{"compound": "the gas-phase dissociation AuMe(PF3)⁻ → AuMe⁻ + PF3", "method": "ωB97M-V//ωB97X-D3(BJ)", "remark": "not checked against measurements", "fragmentation energy at 0 K [eV]": 1.32}